Computed values

| crystal | space group | case | functional | remark | result | lab value |
|---|---|---|---|---|---|---|
| CaY2O4 | Fd-3m | - | MACE-MPA-0 (machine-learned potential) | - | Hill-averaged shear modulus G_H 42.83 GPa; E_VRH 113.3 GPa; single-crystal elastic constant C11 144.4 GPa; single-crystal elastic constant C12 87.60 GPa; single-crystal elastic constant C44 56.45 GPa; Poisson's ratio from the Hill-averaged bulk and shear moduli 0.323 | - |
| Cu2GeTe3 | Cm, #8 | - | BEEF-vdW | - | density of states N(E) averaged over approximately E_F ± 0.4 eV 0.290 states/eV per atom | - |
| HfCuZn | P-6m2, #187 | (11-20) surface, 12.8 Å film | HSE | - | E_vac − E_F 4.5 eV | - |
| Hf2Pt3 | I4/mmm, #139 | (001) surface, 21.8 Å film | HSE | - | calculated band gap 0.0 eV | - |
| Ba3Ca | P4/mmm, #123 | neutral Ne_i center, 32-atom cell, Ca-rich | r²SCAN | - | energy of formation 0.9 eV | - |
| Al2B3P4As | R3m, #160 | - | GGA-PBEsol | without LO-TO splitting | highest optical phonon frequency at Γ 754 cm^-1 | - |
| CoPt3Se8 | R-3m, #166 | atomically thin sheet, 2 layers | PBEsol+DMFT | - | maximum long-time d-shell magnetic moment in the paramagnetic phase 0.128 μ_B; largest instantaneous d-shell magnetic moment 1.318 μ_B; quasiparticle mass enhancement 1.052 | - |
| Li2NiO6I | R3, #146 | - | LDA | - | density of states N(E) averaged over approximately E_F ± 0.4 eV 0.370 states/eV per atom; spin polarization near E_F 37.41 %; largest local magnetic moment (spin contribution) 0.659 μ_B | - |
| Sn2GeSeTe2 | P3m1, #156 | neutral Va_Se center (next to 3 Ge and 3 Sn), 48-atom cell, from the pure elements | GGA-PBEsol | - | energy of formation 2.3 eV | - |
| corundum-type Ga2O3 | - | Te_Ga center, 1 in 16 | r²SCAN | - | cell parameter a 5.056 Å; lattice parameter c 13.49 Å; average distance from the dopant site to its 6 nearest neighbors 2.329 Å; change in average atomic volume 3.237 % | - |
| PtCu3 | Pm-3m, #221 | Pb_Pt center, 1 in 8 | r²SCAN | - | cell parameter a 3.709 Å; average distance from the dopant site to its 12 nearest neighbors 2.694 Å; change in average atomic volume 2.107 % | - |
| α-quartz GeO2 | P3121 | - | HSE | - | calculated band gap 5.5 eV | band gap = 6.6 eV (hexagonal, quartz type) |